First-principles data

Sb2WO6 (Aea2, #41) (+2% biaxial strain in the (010) plane) was studied in GGA-PBEsol (remark: doubtful), where its mean electron mass equals 1.98 m_e.